Simulation summary

monoclinic zirconia, chlorine-for-oxygen substitution (Cl_O), charge 0, spin 1/2, on the O site with 3 Zr at a mean 2.09 Å, about C1 symmetry, nucleus: Zr with 7 O at 2.03 to 2.32 Å, 4.02 Å from the atom with the most spin
functional: HSE06
remark: hardly checked against measurements for such a metal; much of the isotropic part may be the PAW potential's error; the isotropic part is numerically unsure by about 3 MHz; the orbital term is left out, and may be large; the isotropic part lacks core polarization
⁹¹Zr hyperfine interaction tensor eigenvalue closest to zero: 2.92 MHz
intermediate-magnitude principal value of the ⁹¹Zr hyperfine tensor: 3.26 MHz
⁹¹Zr principal hyperfine coupling constant of largest magnitude: 5.48 MHz

underdense amorphous InGaZnO4 of density 5.53 g/cm³, In atom (bonded to 5 O; to 6 O without the defect; 2.56 Å from the defect) at an O vacancy (charge +2; the missing O was bonded to 3 In and 1 Ga; nearest metals Ga at 2.1 Å, In at 2.3 Å, In at 2.6 Å, In at 2.6 Å and Ga at 3.3 Å)
functional: r2SCAN
remark: such values missed their lab check, which had only other elements; a learned potential made the glass; includes a lasting rearrangement of the glass
quadrupole coupling constant C_Q of ¹¹⁵In: 123 MHz
asymmetry parameter η of the electric field gradient tensor: 0.68

amorphous SiO2 surface with an OH density of 4.1 nm⁻², reaction O-H* + HfCp2Me2 → O-Hf(C5H5)2Me* + CH4 (HfCp2Me2 = bis(cyclopentadienyl)dimethylhafnium) at a full inhibitor layer of butylphosphonic acid (bound by BuPO3H2 + OH* → PC4H10O3* + H2O; 3.4 per nm²), less one molecule per cell,, 1.45 nm² cell
functional: optB88-vdW//r2SCAN+rVV10
remark: not checked against measurements; a spectator ligand has slipped on or left its metal; one patch of a glass that a learned potential made; the slab has a lower form
reaction energy from the separated reactants to the adsorbed products: -1.25 eV
ΔE, separated reactants → separated products: -1.50 eV

gas-phase dissociative electron attachment e⁻ + Cu(CNMe) → Cu + CNMe⁻ (as loosely held pieces), CNMe: methyl isocyanide
functional: r2SCAN-D4//ωB97X-D3(BJ)
remark: not checked against measurements
0 K thermochemical threshold energy: 1.23 eV

GaN (P63mc) with Sn on 2.08% of the Ga sites (9.2×10²⁰ cm⁻³), periodic array of neutral dopants, at the undoped r2SCAN lattice, no spin-orbit coupling
functional: HSE06 on r2SCAN geometries
remark: not checked against measurements
ΔE_VBM (doped minus undoped, host cores aligned): -0.034 eV
retained spectral weight at the valence band maximum (VBM): 99 %
Sn share of the VB edge: 0.3 %
ΔEC on doping (host-core aligned): -0.215 eV
fraction of spectral weight preserved at the conduction band edge: 97 %
tin character of the conduction band edge: 3.1 %

mono-H-terminated Si(111), one H per top-layer Si, etch step (*Si)SiHF2 + HF(g) → *SiH + SiHF3(g) (HF breaking the last Si-Si back bond), 1.15 nm² cell
functional: transition-state theory on rev-vdW-DF2//r2SCAN+rVV10
remark: r2SCAN+rVV10 missed its lab check on barriers
log10 of the rate in s⁻¹ at which a free site reacts over the barrier with the gas at 1 Torr, 25 °C: -15.0
log10 of the rate in s⁻¹ at which a free site reacts over the barrier with the gas at 1 Torr, 250 °C: -7.5
log10 of the rate in s⁻¹ at which a free site reacts over the barrier with the gas at 1 Torr, 600 °C: -3.4
base-10 logarithm of the forward rate constant in s⁻¹ at 25 °C, with the adsorbed state as the initial state: -9.2
base-10 logarithm of the forward rate constant in s⁻¹ at 250 °C, with the adsorbed state as the initial state: -0.4

the gas-phase reaction MoCl5(SH) → MoCl5 + SH
functional: a collision-limit estimate on ωB97M-V//PBE0-D3(BJ)
remark: not checked against measurements; unsure, as CCSD(T) disagrees
log10(k∞,max/s⁻¹) at 200 °C: 12.8

interstitial H in amorphous In-Zn oxide (In:Zn = 2:1), 168-atom sample no. 1
functional: r2SCAN + transition-state theory
remark: a learned potential made the glass; the activation energy is too high, to judge by measurements
activation energy of the defect diffusion coefficient, charge +1, 100–400 °C: 1.16 eV
lg(D0 / cm² s⁻¹), charge state +1, Arrhenius fit over 100–400 °C: -1.2

loss of one H atom from adsorbed NH3 to the Mo(110) surface, leaving NH2* and H*, at a CH2CHCH2 precoverage of 1.8 per nm², 1.12 nm² cell
functional: harmonic transition-state theory on r2SCAN+rVV10//rev-vdW-DF2
remark: the same calculation in rev-vdW-DF2 missed its lab check on clean surfaces' barriers; any barrier to entering the layer is left out
log10 γ (reaction probability per gas-phase collision with the surface, no blocking by the layer, 300 °C): 0.0

SiO2 on relaxed Si0.25Ge0.75(001), Si atom (bonded to 2 O at 1.63 to 1.64 Å, 1 Ge at 2.32 Å and 1 Si at 2.34 Å; 0.8 Å into the Si0.25Ge0.75 from the interface) in a stack
functional: PBEsol ΔSCF on HSE06 geometries
remark: atoms' shifts narrowly missed their lab check; one small model of the interface; the alloy is an ordered stand-in; the frozen core made Si's shifts 12% too large in test molecules
Si 2p binding energy shift relative to the average inside the Si0.25Ge0.75 layer: 1.27 eV
initial-state Si 2p CLS (vs. Si0.25Ge0.75 interior average): 0.49 eV
total minus initial-state Si 2p core-level shift (both relative to the mean line inside the Si0.25Ge0.75): 0.78 eV

gas-phase abstraction MoHCp(CO)3 + OH → MoCp(CO)3 + H2O
functional: ωB97X-D3(BJ)
Mo Hirshfeld charge (first product): 0.32 e
distance between the newly bonded O and H atoms in the second product: 0.96 Å
BO_Mayer(O–H) of the new bond in product 2: 1.00
Hirshfeld partial charge q(O) in the second product: -0.33 e

oxygen vacancy near the a-Al2O3/a-InGaZnO4 interface, 0.2 Å into the amorphous InGaZnO4 from interface 1, at a site bonded to 1 Al + 1 Ga + 1 Zn, Fermi level at the VBM of amorphous InGaZnO4, against O2 molecules
functional: HSE06
remark: one site in one model; not checked against measurements
ΔHf (q = +1): 1.46 eV
ΔHf (q = 0): 3.58 eV

monoclinic hafnium oxide (P21/c, #14), iron-for-hafnium substitution (Fe_Hf), in its lowest form at each charge
functional: HSE06
remark: the spin is unsure; the supercell may bias an open shell's anisotropy; not checked against measurements
slope of the defect formation energy versus biaxial strain in the (001) plane (tensile positive) for charge state 0: 111 meV/%
strain derivative of the defect formation energy under uniaxial tension along [100], charge state 0: 21 meV/%

amorphous Ga2O3 (a-Ga2O3), O atom (neighbours Ga at 1.84 Å (which has 5 O), Ga at 1.85 Å (3 O), Ga at 1.90 Å (5 O); 2.99 Å from the defect) at interstitial H (charge -1; as H on metal; nearest metals Ga at 1.5 Å, Ga at 2.7 Å, Ga at 2.9 Å, Ga at 3.1 Å and Ga at 3.4 Å)
functional: LAK on r2SCAN geometries
remark: such values missed their lab check; a learned potential made the glass; usually not the lowest form at this charge
¹⁷O quadrupole coupling C_Q (eQV_zz/h): 4.01 MHz
asymmetry parameter η of the electric field gradient tensor: 0.47

sapphire (alumina), nitrogen-for-oxygen substitution next to the oxygen vacancy (N_O–V_O), charge 0, spin 1/2, about C1 symmetry, nucleus: O with 4 Al at 1.86 to 1.99 Å, 1.94 Å from the atom with the most spin, mean of 2 alike
functional: PBEsol on HSE06 geometries
isotropic part of the ¹⁷O hyperfine tensor: -16.5 MHz
b(¹⁷O) in A∥ = a + 2b: -4.15 MHz
CQ(¹⁷O): 1.81 MHz
net spin within the atom's Voronoi cell: 0.036 electrons

short-circuited Ru(0001)/wurtzite AlN(0001)/Ru(0001) capacitor, 6 cation planes thick, hcp Ru strained to fit the film, abrupt single-domain model
functional: LDA on r2SCAN+rVV10 geometries
remark: the same calculation in HSE06 missed its lab check; the film is so thin that its interfaces distort its middle; sensitive to the k-mesh
n-type Schottky barrier with polarisation pointing away from the interface: 2.64 eV
φBn at the interface where P points from the film into the electrode: 2.80 eV
hole barrier Φh at the interface with negative bound polarization charge: 1.69 eV
EF − EV at the interface that the polarisation points towards: 1.52 eV